First-principles data

With LAK on r2SCAN geometries, we obtain for an O atom (bonded to 2 Ga and 1 Zn; to 2 Ga and 2 Zn without the defect; 2.79 Å from the defect) at an O vacancy (charge +2; the missing O was bonded to 2 In, 1 Ga and 1 Zn; nearest metals In at 2.4 Å, In at 2.5 Å, Zn at 2.5 Å, Ga at 2.9 Å and Ga at 3.4 Å) in amorphous InGaZnO4 (cooled at 3 K/ps) (remark: such values missed their lab check; a learned potential made the glass) a C_Q(¹⁷O) of 5.53 MHz.
With RPBE//rev-vdW-DF2, we obtain for H transfer from Ir(acac)2* to the Ir(211) surface to give Ir(CH3C(O)CC(CH3)O)(acac)* + H* (acac: acetylacetonate) (remark: this method puts whole depositions too far uphill) a ΔEr (each adsorbed species calculated separately) of -0.69 eV.